Formula	System	Method	Quadrupole coupling eQVzz/h of ⁶⁹Ga [MHz]	Net spin on the atom (in its Voronoi cell) [electrons]
GaN (gallium nitride)	defect pair of indium on the gallium site and calcium on the gallium site (InGa–CaGa), charge 0, spin 1/2, about C1 symmetry, nucleus: Ga with 4 N at 1.92 to 1.98 Å, 1.98 Å from the atom with the most spin	r2SCAN on HSE06 geometries	22.0	-0.006